Computed values

wurtzite AlN with Hf on 6.25% of the cation sites and compensating vacancies on 2.08% of the cation sites, (0001) film at -2% biaxial strain, one quasi-random Al44Hf3N48 cell, uniform polarization reversal through the layered hexagonal structure by r²SCAN+rVV10 => volume per cation site (at the transition state) 18.92 Å³, c/a ratio (at the transition state) 1.502, calculated band gap (at the transition state) 3.22 eV